First-principles data

beta-cristobalite SiO₂ (space group #122) | r2SCAN | single-particle level of the hole polaron measured from the VBM 2.19 eV | energy gain upon hole self-trapping 0.81 eV
γ-Ba₄Ta₂O₉ (space group #176) | r2SCAN+rVV10 | single-particle level of the hole polaron measured from the VBM 2.50 eV | energy gain upon hole self-trapping 0.95 eV | energy level above the VBM of a hole self-trapped on O 2.50 eV